Simulation summary

r²SCAN+rVV10 gives a free-standing (001) film of 3 cation layers cut from polar orthorhombic (Pca21) HfO2 (polar axis c, with 2 H2O taken up on each face and 1 × (H⁺ taken off on the positive face and H⁺ added on the negative face) per 26 Å² cell) (remark: not checked against measurements) a surface stress component parallel to the 5.01 Å lattice vector (positive = tensile) of -0.11 N/m, a transverse surface stress (90° to the 5.01 Å cell axis, tensile > 0) of -1.48 N/m and an absolute in-plane shear surface stress parallel to the 5.01 Å cell edge of 0.99 N/m.